Simulation summary

When Sr3SiH2 in #62 is calculated with r2SCAN meta-GGA, the magnetic moment is 0.00 μB/atom.
We ran HSE06 hybrid DFT on KTaSe3 in #20 and found that its V/N is 28.7 Å³/atom.
We ran r²SCAN+rVV10 on Ag2HgSiTe4 in #121 and found that its modulus of rigidity is 14 GPa and its Young's modulus is 38 GPa.
We ran r2SCAN meta-GGA on Ti2Co3Si in P63/mmc and found that its site magnetic moment (max.) is 0.09 μ_B, its saturation magnetization is 0.02 T, its absolute spin polarisation at the Fermi level is 10 % and its energy gain of the FM state over the most stable alternative spin configuration is 0.0 meV per magnetic atom.
When NaFeC2 in Amm2 is calculated with r2SCAN meta-GGA, the magnetic moment is 0.75 μB/atom.
When Y2HfWO8 in C2 is calculated with r²SCANh, the E_f is -3.42 eV per atom.
We ran r2SCAN meta-GGA on Zn3VSiN5 in #4 and found that its V/N is 11.0 Å³/atom.
We ran DFT (PBE) on BeP2N4 in #227 and found that its mass per unit volume is 3.90 g/cm^3, its formation energy with respect to competing phases is 215 meV per atom and its crystal binding energy relative to isolated atoms is 4.99 eV per atom.